{"compound": "gas-phase reaction CrO2(NMe2)2 → CrO2H(NMe2) + MeN=CH2", "method": "transition-state theory on r2SCAN-D4//PBE0-D3(BJ)", "remark": "not checked against measurements", "common logarithm of the unimolecular rate coefficient in the high-pressure limit (s⁻¹), 200 °C": -10.9, "common logarithm of the unimolecular rate coefficient in the high-pressure limit (s⁻¹), 300 °C": -6.7, "common logarithm of the unimolecular rate coefficient in the high-pressure limit (s⁻¹), 400 °C": -3.7}
{"compound": "gas-phase reaction e + P(OH)3 → OH⁺ + P(OH)2 + 2e", "method": "B2GP-PLYP-D3(BJ)//ωB97X-D3(BJ)", "remark": "not checked against measurements", "thermochemical threshold at 0 K [eV]": 17.35}